First-principles data

amorphous indium gallium zinc oxide with an atomic ratio of In:Ga:Zn = 2:1:3, O atom (neighbours Zn at 2.00 Å (which has 4 O), In at 2.09 Å (5 O), In at 2.10 Å (5 O), Zn at 2.14 Å (5 O)), undefected host, quenched structure no. 7, broadening width 1 eV, energies corrected to reproduce the experimental peak in ZnO | r2SCAN with a full core hole (remark: such values missed their lab check; a learned potential made the glass) | X-ray absorption onset E_onset at the O K edge (0.25 Mb criterion): 531.66 eV | normalized first moment of the O K-edge XAS spectrum over 528–548 eV: 538.38 eV | O K-edge XAS peak position (1st of 3 peaks): 533.7 eV | energy of the 2nd of 3 maxima in the oxygen K-edge X-ray absorption spectrum: 537.9 eV | O K-edge absorption peak energy (3rd of 3 peaks): 542.2 eV
amorphous indium gallium zinc oxide with an atomic ratio of In:Ga:Zn = 1:1:2, O atom (neighbours Zn at 1.90 Å (which has 4 O), Zn at 1.92 Å (4 O), Zn at 1.97 Å (4 O), Zn at 2.05 Å (4 O)), undefected host, quenched structure no. 5, broadening width 1 eV, energies corrected to reproduce the experimental peak in ZnO | LAK with a full core hole on r2SCAN geometries (remark: such values missed their lab check; a learned potential made the glass) | X-ray absorption onset E_onset at the O K edge (0.25 Mb criterion): 532.19 eV | normalized first moment of the O K-edge XAS spectrum over 528–548 eV: 538.79 eV | O K-edge XAS peak position (1st of 3 peaks): 534.4 eV | energy of the 2nd of 3 maxima in the oxygen K-edge X-ray absorption spectrum: 536.3 eV | O K-edge absorption peak energy (3rd of 3 peaks): 545.4 eV
amorphous ternary oxide containing gallium and zinc in a mole ratio of 1 to 1, O atom (neighbours Ga at 1.85 Å (which has 4 O), Zn at 1.95 Å (4 O), Zn at 1.98 Å (4 O)), quenched structure 2 without defects, reorganized into a lower-energy form, spectrum broadened by 1 eV, energy scale aligned using the measured ZnO peak | r2SCAN with a full core hole (remark: such values missed their lab check; a learned potential made the glass) | X-ray absorption onset E_onset at the O K edge (0.25 Mb criterion): 531.99 eV | normalized first moment of the O K-edge XAS spectrum over 528–548 eV: 538.55 eV | O K-edge XAS peak position (1st of 3 peaks): 535.1 eV | energy of the 2nd of 3 maxima in the oxygen K-edge X-ray absorption spectrum: 537.8 eV | O K-edge absorption peak energy (3rd of 3 peaks): 543.7 eV
amorphous ternary oxide containing indium and zinc in a mole ratio of 1 to 3, O atom (neighbours Zn at 1.90 Å (which has 4 O), Zn at 1.91 Å (4 O), Zn at 1.96 Å (4 O), In at 2.17 Å (6 O)), undefected host, quenched structure no. 5, broadening width 1 eV, energies corrected to reproduce the experimental peak in ZnO | r2SCAN with half a core hole (remark: such values missed their lab check; a learned potential made the glass) | X-ray absorption onset E_onset at the O K edge (0.25 Mb criterion): 532.62 eV | normalized first moment of the O K-edge XAS spectrum over 528–548 eV: 539.17 eV | O K-edge XAS peak position (1st of 4 peaks): 535.5 eV | energy of the 2nd of 4 maxima in the oxygen K-edge X-ray absorption spectrum: 537.8 eV | O K-edge absorption peak energy (3rd of 4 peaks): 545.1 eV | position of the 4th of 4 absorption peaks at the O K edge: 547.3 eV
amorphous ternary oxide containing indium and zinc in a mole ratio of 1 to 2, O atom (neighbours Zn at 1.95 Å (which has 4 O), Zn at 1.98 Å (4 O), In at 2.09 Å (5 O), In at 2.21 Å (5 O)), undefected host, quenched structure no. 3, broadening width 1 eV, energies corrected to reproduce the experimental peak in ZnO | r2SCAN with half a core hole (remark: such values missed their lab check; a learned potential made the glass) | X-ray absorption onset E_onset at the O K edge (0.25 Mb criterion): 531.59 eV | normalized first moment of the O K-edge XAS spectrum over 528–548 eV: 538.85 eV | O K-edge XAS peak position (1st of 3 peaks): 533.4 eV | energy of the 2nd of 3 maxima in the oxygen K-edge X-ray absorption spectrum: 537.1 eV | O K-edge absorption peak energy (3rd of 3 peaks): 545.5 eV
amorphous ternary oxide containing gallium and zinc in a mole ratio of 1 to 2, O atom (neighbours Ga at 1.89 Å (which has 4 O), Zn at 2.00 Å (4 O), Zn at 2.04 Å (3 O), Zn at 2.11 Å (5 O); 2.8 Å from the defect) at an O vacancy (charge +2; the missing O was bonded to 1 Ga and 3 Zn; nearest metals Zn at 2.1 Å, Zn at 2.3 Å, Zn at 2.5 Å, Ga at 3.1 Å and Zn at 3.3 Å), broadened by 1 eV, energy scale aligned to the experimental peak of ZnO | r2SCAN with a full core hole (remark: such values missed their lab check; a learned potential made the glass; includes a lasting rearrangement of the glass) | X-ray absorption onset E_onset at the O K edge (0.25 Mb criterion): 532.04 eV | normalized first moment of the O K-edge XAS spectrum over 528–548 eV: 538.53 eV | O K-edge XAS peak position (1st of 3 peaks): 533.5 eV | energy of the 2nd of 3 maxima in the oxygen K-edge X-ray absorption spectrum: 535.9 eV | O K-edge absorption peak energy (3rd of 3 peaks): 542.3 eV
amorphous indium gallium zinc oxide with an atomic ratio of In:Ga:Zn = 2:3:1, O atom (of a hydroxyl; neighbours Ga at 1.89 Å (which has 4 O), Ga at 2.11 Å (5 O); H at 0.971 Å; 0.97 Å from the defect) at interstitial H (charge +1; as a hydroxyl; nearest metals Ga at 2.4 Å, Ga at 2.5 Å, Ga at 3.2 Å, Ga at 3.2 Å and In at 3.5 Å), broadened by 1 eV, energy scale aligned to the experimental peak of ZnO | r2SCAN with a full core hole (remark: such values missed their lab check; a learned potential made the glass; includes a lasting rearrangement of the glass) | X-ray absorption onset E_onset at the O K edge (0.25 Mb criterion): 534.02 eV | normalized first moment of the O K-edge XAS spectrum over 528–548 eV: 539.23 eV | photon energy at the only peak of the oxygen K-edge X-ray absorption spectrum: 536.5 eV
amorphous indium gallium zinc oxide with an atomic ratio of In:Ga:Zn = 1:1:4, O atom (neighbours Ga at 1.88 Å (which has 4 O), Zn at 1.95 Å (4 O), In at 2.16 Å (6 O)), undefected host, quenched structure no. 6, broadening width 1 eV, energies corrected to reproduce the experimental peak in ZnO | r2SCAN with a full core hole (remark: such values missed their lab check; a learned potential made the glass) | X-ray absorption onset E_onset at the O K edge (0.25 Mb criterion): 531.82 eV | normalized first moment of the O K-edge XAS spectrum over 528–548 eV: 538.42 eV | O K-edge XAS peak position (1st of 2 peaks): 533.5 eV | energy of the 2nd of 2 maxima in the oxygen K-edge X-ray absorption spectrum: 538.1 eV
amorphous ternary oxide containing indium and zinc in a mole ratio of 5 to 1, O atom (neighbours Zn at 1.98 Å (which has 4 O), In at 2.08 Å (5 O), In at 2.15 Å (6 O)), undefected host, quenched structure no. 3, broadening width 1 eV, energies corrected to reproduce the experimental peak in ZnO | r2SCAN with half a core hole (remark: such values missed their lab check; a learned potential made the glass) | X-ray absorption onset E_onset at the O K edge (0.25 Mb criterion): 531.05 eV | normalized first moment of the O K-edge XAS spectrum over 528–548 eV: 538.38 eV | O K-edge XAS peak position (1st of 3 peaks): 533.4 eV | energy of the 2nd of 3 maxima in the oxygen K-edge X-ray absorption spectrum: 536.7 eV | O K-edge absorption peak energy (3rd of 3 peaks): 545.2 eV
amorphous ternary oxide containing gallium and zinc in a mole ratio of 1 to 5, O atom (of a hydroxyl; neighbours Zn at 1.92 Å (which has 4 O), Zn at 2.07 Å (4 O), Zn at 2.09 Å (4 O); H at 0.997 Å; 1.0 Å from the defect) at interstitial H (charge +1; as a hydroxyl; nearest metals Zn at 2.3 Å, Zn at 2.4 Å, Zn at 2.5 Å, Zn at 2.7 Å and Zn at 3.0 Å), broadened by 1 eV, energy scale aligned to the experimental peak of ZnO | r2SCAN with half a core hole (remark: such values missed their lab check; a learned potential made the glass) | X-ray absorption onset E_onset at the O K edge (0.25 Mb criterion): 533.97 eV | normalized first moment of the O K-edge XAS spectrum over 528–548 eV: 540.36 eV | photon energy at the only peak of the oxygen K-edge X-ray absorption spectrum: 540.5 eV
amorphous ternary oxide containing indium and gallium in a mole ratio of 1 to 1, mean spectrum of 8 random O atoms, undefected host, quenched structure no. 7, broadening width 1 eV, energies corrected to reproduce the experimental peak in ZnO | r2SCAN with a full core hole (remark: such values missed their lab check; a learned potential made the glass) | X-ray absorption onset E_onset at the O K edge (0.25 Mb criterion): 532.06 eV | normalized first moment of the O K-edge XAS spectrum over 528–548 eV: 538.60 eV | O K-edge XAS peak position (1st of 2 peaks): 533.8 eV | energy of the 2nd of 2 maxima in the oxygen K-edge X-ray absorption spectrum: 538.5 eV
amorphous Ga-Zn oxide (Ga:Zn = 5:1), mean spectrum of 64 random O atoms, defect-free, 1 eV broadening, energy scale calibrated to ZnO's measured peak | r2SCAN with a full core hole (remark: such values missed their lab check; a learned potential made the glass) | X-ray absorption onset E_onset at the O K edge (0.25 Mb criterion): 532.69 eV | normalized first moment of the O K-edge XAS spectrum over 528–548 eV: 538.85 eV | photon energy at the only peak of the oxygen K-edge X-ray absorption spectrum: 534.7 eV
amorphous indium gallium zinc oxide with an atomic ratio of In:Ga:Zn = 5:1:3, O atom (neighbours Zn at 2.01 Å (which has 5 O), In at 2.10 Å (6 O), In at 2.10 Å (5 O), In at 2.27 Å (6 O)), undefected host, quenched structure no. 6, broadening width 1 eV, energies corrected to reproduce the experimental peak in ZnO | r2SCAN with a full core hole (remark: such values missed their lab check; a learned potential made the glass) | X-ray absorption onset E_onset at the O K edge (0.25 Mb criterion): 531.41 eV | normalized first moment of the O K-edge XAS spectrum over 528–548 eV: 538.79 eV | O K-edge XAS peak position (1st of 4 peaks): 532.7 eV | energy of the 2nd of 4 maxima in the oxygen K-edge X-ray absorption spectrum: 537.3 eV | O K-edge absorption peak energy (3rd of 4 peaks): 540.4 eV | position of the 4th of 4 absorption peaks at the O K edge: 543.7 eV
amorphous In-Ga-Zn oxide (In:Ga:Zn = 1:3:2), O atom (neighbours Ga at 1.85 Å (which has 4 O), Zn at 2.07 Å (5 O), In at 2.09 Å (5 O); 2.43 Å from the defect) at an O vacancy (charge +2; the missing O was bonded to 1 In and 2 Ga; nearest metals Ga at 2.4 Å, In at 2.5 Å, Ga at 2.5 Å, Zn at 2.9 Å and Zn at 3.3 Å), 1 eV broadening, energy scale calibrated to ZnO's measured peak | r2SCAN with half a core hole (remark: such values missed their lab check; a learned potential made the glass) | X-ray absorption onset E_onset at the O K edge (0.25 Mb criterion): 531.40 eV | normalized first moment of the O K-edge XAS spectrum over 528–548 eV: 538.54 eV | O K-edge XAS peak position (1st of 2 peaks): 535.8 eV | energy of the 2nd of 2 maxima in the oxygen K-edge X-ray absorption spectrum: 539.2 eV
amorphous In-Ga-Zn oxide (In:Ga:Zn = 3:1:1), O atom (neighbours Ga at 1.91 Å (which has 5 O), In at 2.07 Å (5 O), In at 2.15 Å (6 O)), defect-free, quenched sample 5, 1 eV broadening, energy scale calibrated to ZnO's measured peak | LAK with a full core hole on r2SCAN geometries (remark: such values missed their lab check; a learned potential made the glass) | X-ray absorption onset E_onset at the O K edge (0.25 Mb criterion): 531.42 eV | normalized first moment of the O K-edge XAS spectrum over 528–548 eV: 538.47 eV | O K-edge XAS peak position (1st of 5 peaks): 532.9 eV | energy of the 2nd of 5 maxima in the oxygen K-edge X-ray absorption spectrum: 535.1 eV | O K-edge absorption peak energy (3rd of 5 peaks): 536.8 eV | position of the 4th of 5 absorption peaks at the O K edge: 539.6 eV
amorphous In-Ga-Zn oxide (In:Ga:Zn = 2:1:2), random O atom, defect-free | r2SCAN with a full core hole (remark: such values missed their lab check; a learned potential made the glass) | mean O K-edge onset energy of the 3 sites coordinated by 2 In and 2 Ga (at a cross section of 0.25 Mb, 1 eV broadening, aligned to the experimental ZnO peak): 532.28 eV | photon energy at which the O K-edge absorption cross-section rises to 0.25 Mb (mean of the 5 sites where the absorber is bonded to 2 In, 1 Ga and 1 Zn, 1 eV broadening, calibrated on the experimental ZnO peak): 532.04 eV | mean O K-edge onset energy of the 8 sites coordinated by 2 In and 2 Zn (at a cross section of 0.25 Mb, 1 eV broadening, aligned to the experimental ZnO peak): 531.81 eV | mean O K-edge onset energy of the 7 sites coordinated by 3 In and 1 Zn (at a cross section of 0.25 Mb, 1 eV broadening, aligned to the experimental ZnO peak): 531.52 eV | photon energy at which the O K-edge absorption cross-section rises to 0.25 Mb (mean of the 6 sites where the absorber is bonded to 1 In, 1 Ga and 1 Zn, 1 eV broadening, calibrated on the experimental ZnO peak): 532.00 eV | photon energy at which the O K-edge absorption cross-section rises to 0.25 Mb (mean of the 3 sites where the absorber is bonded to 1 In, 1 Ga and 2 Zn, 1 eV broadening, calibrated on the experimental ZnO peak): 532.12 eV
amorphous In-Ga-Zn oxide (In:Ga:Zn = 1:3:6), O atom (neighbours Zn at 1.95 Å (which has 4 O), Zn at 1.97 Å (4 O), In at 2.14 Å (5 O), In at 2.28 Å (4 O); 3.15 Å from the defect) at an O vacancy (charge 0; the missing O was bonded to 3 In and 1 Zn; nearest metals In at 2.0 Å, Zn at 2.4 Å, In at 2.5 Å, In at 2.5 Å and In at 3.0 Å), 1 eV broadening, energy scale calibrated to ZnO's measured peak | r2SCAN with a full core hole (remark: such values missed their lab check; a learned potential made the glass; it may ionize in a larger cell) | X-ray absorption onset E_onset at the O K edge (0.25 Mb criterion): 531.07 eV | normalized first moment of the O K-edge XAS spectrum over 528–548 eV: 538.16 eV | O K-edge XAS peak position (1st of 3 peaks): 533.7 eV | energy of the 2nd of 3 maxima in the oxygen K-edge X-ray absorption spectrum: 537.3 eV | O K-edge absorption peak energy (3rd of 3 peaks): 546.6 eV
amorphous ternary oxide containing indium and gallium in a mole ratio of 2 to 1, O atom (of a hydroxyl; neighbours In at 2.11 Å (which has 5 O), In at 2.25 Å (5 O), In at 2.31 Å (6 O); H at 0.989 Å; 0.99 Å from the defect) at interstitial H (charge +1; as a hydroxyl; nearest metals In at 2.5 Å, In at 2.6 Å, Ga at 2.6 Å, In at 2.6 Å and In at 2.7 Å), broadened by 1 eV, energy scale aligned to the experimental peak of ZnO | r2SCAN with half a core hole (remark: such values missed their lab check; a learned potential made the glass) | X-ray absorption onset E_onset at the O K edge (0.25 Mb criterion): 533.55 eV | normalized first moment of the O K-edge XAS spectrum over 528–548 eV: 539.83 eV | O K-edge XAS peak position (1st of 2 peaks): 534.8 eV | energy of the 2nd of 2 maxima in the oxygen K-edge X-ray absorption spectrum: 539.8 eV
a-In2O3, O atom (of a hydroxyl; neighbours In at 2.15 Å (which has 6 O), In at 2.25 Å (6 O), In at 2.27 Å (6 O); H at 0.992 Å; 0.99 Å from the defect) at interstitial H (charge +1; as a hydroxyl; nearest metals In at 2.6 Å, In at 2.6 Å, In at 2.6 Å, In at 2.7 Å and In at 2.8 Å), broadened by 1 eV, energy scale aligned to the experimental peak of ZnO | LAK with a full core hole on r2SCAN geometries (remark: such values missed their lab check; a learned potential made the glass) | X-ray absorption onset E_onset at the O K edge (0.25 Mb criterion): 533.68 eV | normalized first moment of the O K-edge XAS spectrum over 528–548 eV: 539.40 eV | O K-edge XAS peak position (1st of 2 peaks): 535.0 eV | energy of the 2nd of 2 maxima in the oxygen K-edge X-ray absorption spectrum: 538.9 eV
low-density a-InGaZnO4 model with ρ = 5.24 g·cm⁻³, O atom (neighbours Ga at 1.91 Å (which has 4 O), Zn at 2.08 Å (5 O), In at 2.16 Å (6 O), In at 2.16 Å (5 O)), undefected host, quenched structure no. 6, broadening width 1 eV, energies corrected to reproduce the experimental peak in ZnO | r2SCAN with half a core hole (remark: such values missed their lab check; a learned potential made the glass) | X-ray absorption onset E_onset at the O K edge (0.25 Mb criterion): 531.91 eV | normalized first moment of the O K-edge XAS spectrum over 528–548 eV: 539.07 eV | O K-edge XAS peak position (1st of 4 peaks): 533.6 eV | energy of the 2nd of 4 maxima in the oxygen K-edge X-ray absorption spectrum: 538.4 eV | O K-edge absorption peak energy (3rd of 4 peaks): 541.6 eV | position of the 4th of 4 absorption peaks at the O K edge: 545.5 eV
amorphous In-Ga-Zn oxide (In:Ga:Zn = 1:2:1), O atom (of those within 4 Å) whose 1s level changes most at an O vacancy (charge +2) | LAK with a full core hole on r2SCAN geometries (remark: such values missed their lab check; a learned potential made the glass; some sites aren't minima in HSE06; some sites include a lasting rearrangement of the glass) | 3-site average of the K-shell photoabsorption threshold Eth of O in 3-fold Ga coordination (0.25 Mb crossing, 1 eV smearing, calibrated to the experimental ZnO peak position): 532.26 eV | mean O K-edge onset energy of the 3 sites coordinated by 2 In and 1 Ga (at a cross section of 0.25 Mb, 1 eV broadening, aligned to the experimental ZnO peak): 531.38 eV | mean O K-edge onset energy of the 3 sites coordinated by 1 In and 2 Ga (at a cross section of 0.25 Mb, 1 eV broadening, aligned to the experimental ZnO peak): 532.00 eV | photon energy at which the O K-edge absorption cross-section rises to 0.25 Mb (mean of the 4 sites where the absorber is bonded to 1 In, 2 Ga and 1 Zn, 1 eV broadening, calibrated on the experimental ZnO peak): 532.09 eV | O K-edge XAS centroid (528–548 eV, 1 eV broadening, calibrated to the measured ZnO peak, averaged over 34 sites): 538.47 eV | O K-edge absorption centroid (528–548 eV, 1 eV broadening, calibrated to the measured ZnO peak, minimum over 34 sites): 538.09 eV
amorphous In-Ga-Zn oxide (In:Ga:Zn = 3:1:2), O atom (of a hydroxyl; neighbours Zn at 1.99 Å (which has 4 O), In at 2.16 Å (6 O), Ga at 2.30 Å (5 O); H at 0.973 Å; 0.97 Å from the defect) at interstitial H (charge +1; as a hydroxyl; nearest metals Zn at 2.5 Å, In at 2.7 Å, Ga at 2.8 Å, Ga at 3.0 Å and In at 3.1 Å), 1 eV broadening, energy scale calibrated to ZnO's measured peak | r2SCAN with half a core hole (remark: such values missed their lab check; a learned potential made the glass; the structure isn't a minimum in HSE06) | X-ray absorption onset E_onset at the O K edge (0.25 Mb criterion): 533.99 eV | normalized first moment of the O K-edge XAS spectrum over 528–548 eV: 539.89 eV | photon energy at the only peak of the oxygen K-edge X-ray absorption spectrum: 539.8 eV
amorphous indium gallium zinc oxide with an atomic ratio of In:Ga:Zn = 1:4:1, O atom (neighbours Ga at 1.82 Å (which has 4 O), Zn at 1.87 Å (4 O), Zn at 1.95 Å (4 O)), quenched structure 6 without defects, reorganized into a lower-energy form, spectrum broadened by 1 eV, energy scale aligned using the measured ZnO peak | r2SCAN with half a core hole (remark: such values missed their lab check; a learned potential made the glass) | X-ray absorption onset E_onset at the O K edge (0.25 Mb criterion): 532.49 eV | normalized first moment of the O K-edge XAS spectrum over 528–548 eV: 538.81 eV | photon energy at the only peak of the oxygen K-edge X-ray absorption spectrum: 537.2 eV
amorphous In-Ga-Zn oxide (In:Ga:Zn = 10:1:1), O atom (neighbours In at 2.12 Å (which has 6 O), In at 2.15 Å (5 O), In at 2.20 Å (6 O), In at 2.27 Å (5 O)), defect-free, quenched sample 7, 1 eV broadening, energy scale calibrated to ZnO's measured peak | r2SCAN with a full core hole (remark: such values missed their lab check; a learned potential made the glass) | X-ray absorption onset E_onset at the O K edge (0.25 Mb criterion): 531.86 eV | normalized first moment of the O K-edge XAS spectrum over 528–548 eV: 538.02 eV | O K-edge XAS peak position (1st of 2 peaks): 533.7 eV | energy of the 2nd of 2 maxima in the oxygen K-edge X-ray absorption spectrum: 538.8 eV
a-Ga2O3, O atom (neighbours Ga at 1.88 Å (which has 4 O), Ga at 1.93 Å (4 O), Ga at 1.94 Å (5 O); 2.36 Å from the defect) at an O vacancy (charge 0; the missing O was bonded to 3 Ga; nearest metals Ga at 1.5 Å, Ga at 1.6 Å, Ga at 2.1 Å, Ga at 3.2 Å and Ga at 3.4 Å), broadened by 1 eV, energy scale aligned to the experimental peak of ZnO | r2SCAN with half a core hole (remark: such values missed their lab check; a learned potential made the glass) | X-ray absorption onset E_onset at the O K edge (0.25 Mb criterion): 531.93 eV | normalized first moment of the O K-edge XAS spectrum over 528–548 eV: 539.11 eV | O K-edge XAS peak position (1st of 4 peaks): 534.9 eV | energy of the 2nd of 4 maxima in the oxygen K-edge X-ray absorption spectrum: 536.3 eV | O K-edge absorption peak energy (3rd of 4 peaks): 537.8 eV | position of the 4th of 4 absorption peaks at the O K edge: 540.1 eV
amorphous indium gallium zinc oxide with an atomic ratio of In:Ga:Zn = 3:2:1, O atom (neighbours Ga at 1.89 Å (which has 4 O), Zn at 1.93 Å (4 O), In at 2.09 Å (6 O)), undefected host, quenched structure no. 5, broadening width 1 eV, energies corrected to reproduce the experimental peak in ZnO | LAK with a full core hole on r2SCAN geometries (remark: such values missed their lab check; a learned potential made the glass) | X-ray absorption onset E_onset at the O K edge (0.25 Mb criterion): 531.79 eV | normalized first moment of the O K-edge XAS spectrum over 528–548 eV: 538.66 eV | O K-edge XAS peak position (1st of 3 peaks): 535.0 eV | energy of the 2nd of 3 maxima in the oxygen K-edge X-ray absorption spectrum: 537.7 eV | O K-edge absorption peak energy (3rd of 3 peaks): 541.3 eV
amorphous indium gallium zinc oxide with an atomic ratio of In:Ga:Zn = 4:1:1, O atom (of a hydroxyl; neighbours In at 2.09 Å (which has 5 O), In at 2.28 Å (6 O), In at 2.41 Å (6 O); H at 0.972 Å; 0.97 Å from the defect) at interstitial H (charge +1; as a hydroxyl; nearest metals In at 2.5 Å, In at 2.5 Å, In at 2.8 Å, In at 3.0 Å and In at 3.3 Å), broadened by 1 eV, energy scale aligned to the experimental peak of ZnO | r2SCAN with half a core hole (remark: such values missed their lab check; a learned potential made the glass) | X-ray absorption onset E_onset at the O K edge (0.25 Mb criterion): 533.30 eV | normalized first moment of the O K-edge XAS spectrum over 528–548 eV: 539.90 eV | O K-edge XAS peak position (1st of 2 peaks): 536.4 eV | energy of the 2nd of 2 maxima in the oxygen K-edge X-ray absorption spectrum: 540.4 eV
amorphous ternary oxide containing indium and gallium in a mole ratio of 3 to 1, O atom (neighbours In at 2.14 Å (which has 4 O), In at 2.21 Å (6 O), In at 2.27 Å (5 O), In at 2.27 Å (6 O); 2.16 Å from the defect) at an O vacancy (charge +2; the missing O was bonded to 3 In and 1 Ga; nearest metals In at 2.1 Å, In at 2.2 Å, In at 2.6 Å, Ga at 2.6 Å and In at 3.6 Å), broadened by 1 eV, energy scale aligned to the experimental peak of ZnO | r2SCAN with half a core hole (remark: such values missed their lab check; a learned potential made the glass) | X-ray absorption onset E_onset at the O K edge (0.25 Mb criterion): 531.72 eV | normalized first moment of the O K-edge XAS spectrum over 528–548 eV: 537.91 eV | O K-edge XAS peak position (1st of 2 peaks): 533.8 eV | energy of the 2nd of 2 maxima in the oxygen K-edge X-ray absorption spectrum: 536.8 eV
amorphous ternary oxide containing indium and zinc in a mole ratio of 2 to 1, O atom (neighbours Zn at 2.02 Å (which has 4 O), In at 2.17 Å (5 O), In at 2.20 Å (5 O), In at 2.43 Å (6 O)), undefected host, quenched structure no. 4, broadening width 1 eV, energies corrected to reproduce the experimental peak in ZnO | r2SCAN with half a core hole (remark: such values missed their lab check; a learned potential made the glass) | X-ray absorption onset E_onset at the O K edge (0.25 Mb criterion): 531.04 eV | normalized first moment of the O K-edge XAS spectrum over 528–548 eV: 538.09 eV | O K-edge XAS peak position (1st of 4 peaks): 532.9 eV | energy of the 2nd of 4 maxima in the oxygen K-edge X-ray absorption spectrum: 537.3 eV | O K-edge absorption peak energy (3rd of 4 peaks): 540.1 eV | position of the 4th of 4 absorption peaks at the O K edge: 545.0 eV
amorphous ternary oxide containing indium and gallium in a mole ratio of 1 to 5, O atom (of a hydroxyl; neighbours Ga at 1.87 Å (which has 5 O), In at 2.19 Å (5 O); H at 0.978 Å; 0.98 Å from the defect) at interstitial H (charge +1; as a hydroxyl; nearest metals Ga at 2.4 Å, Ga at 2.5 Å, In at 2.7 Å, Ga at 2.8 Å and Ga at 3.0 Å), broadened by 1 eV, energy scale aligned to the experimental peak of ZnO | LAK with a full core hole on r2SCAN geometries (remark: such values missed their lab check; a learned potential made the glass) | X-ray absorption onset E_onset at the O K edge (0.25 Mb criterion): 534.10 eV | normalized first moment of the O K-edge XAS spectrum over 528–548 eV: 539.34 eV | O K-edge XAS peak position (1st of 2 peaks): 536.5 eV | energy of the 2nd of 2 maxima in the oxygen K-edge X-ray absorption spectrum: 539.5 eV
amorphous ternary oxide containing indium and gallium in a mole ratio of 1 to 2, O atom (of a hydroxyl; neighbours In at 2.22 Å (which has 6 O), In at 2.24 Å (7 O), In at 2.35 Å (6 O); H at 0.984 Å; 0.98 Å from the defect) at interstitial H (charge +1; as a hydroxyl; nearest metals Ga at 2.4 Å, In at 2.6 Å, In at 2.7 Å, In at 2.9 Å and Ga at 3.1 Å), broadened by 1 eV, energy scale aligned to the experimental peak of ZnO | r2SCAN with half a core hole (remark: such values missed their lab check; a learned potential made the glass) | X-ray absorption onset E_onset at the O K edge (0.25 Mb criterion): 533.12 eV | normalized first moment of the O K-edge XAS spectrum over 528–548 eV: 540.10 eV | O K-edge XAS peak position (1st of 3 peaks): 534.5 eV | energy of the 2nd of 3 maxima in the oxygen K-edge X-ray absorption spectrum: 539.5 eV | O K-edge absorption peak energy (3rd of 3 peaks): 545.2 eV